Simulation summary

compound & space group & expt. & functional & result \\
\hline
IrPS & Pca2_1 & - & DFT-r2SCAN & magnetic moment 0.00 μB per atom \\
BaZr(BO3)2 & R-3c & - & DFT-r2SCAN & bulk modulus B 98 GPa \\
CsSH & P4mm & - & DFT-r2SCAN & magnetic moment 0.00 μB per atom \\
V2O5 & Pnma & V2O5 (Pmmn): formation enthalpy -373 kcal/mol (298 K) & r2SCAN+rVV10 & formation enthalpy -2.48 eV atom⁻¹ \\
HgCdSe2 & R3m & - & DFT-HSE06 & calculated E_gap 0.53 eV \\
Zn3MoN4 & Pmn2_1 & - & DFT-HSE06 & magnetic moment 0.00 μB per atom \\
CsIn4Br5 & I4/mmm & - & HSEsol & calculated minimum direct band gap 2.13 eV; ρ 4.38 g/cm³; decomposition energy ΔEd (compound minus competing phases) 84 meV/atom \\
Zr3TaMoC5 & R3m & - & DFT-r2SCAN & formation enthalpy -0.75 eV atom⁻¹ \\